Simulation summary

LaAu2Ag2(101) surface [I4/mmm], 11.5 Å thick film / LDA / work function 4.54 eV
SrAuAs(11-20) surface [P-6m2], 11.0 Å thick film / r²SCAN+rVV10 / work function 3.66 eV
TiNbWAl(110) surface [F-43m], 11.2 Å thick film / GGA-PBEsol / work function 4.52 eV
MgIr4(110) surface [I4/m], 8.6 Å thick film / r²SCAN+rVV10 / work function 5.23 eV
RbKPt2O4 [Amm2], (010) surface, 9.5 Å film / GGA-PBEsol (remark: doubtful) / work function 3.61 eV
Ti5Sb3(101) surface [I4/mcm], 4.8 Å thick film / r²SCAN / work function 4.31 eV
BaUTe4(100) surface [C2/m], 6.1 Å thick film / r²SCAN (remark: doubtful) / work function 4.29 eV
Y2AuSi2(100) surface [P4/mbm], 13.6 Å thick film / v2-sregTM / work function 3.09 eV
Sc2Zr2Ag(110) surface [I4/mmm], 4.5 Å thick film / HSE06 / work function 3.43 eV
Mn2Ge, (10-10) film, t ≈ 14 Å, outermost Mn atoms replaced with Ni / LDA / work function 5.14 eV
NbRh [P21/m], (010) surface, 11.4 Å film / GGA-PBEsol / work function 4.57 eV
Ti4GaC2Se(11-20) surface [P-6m2], 7.8 Å thick film / r²SCAN+D3(BJ)-ATM / work function 3.46 eV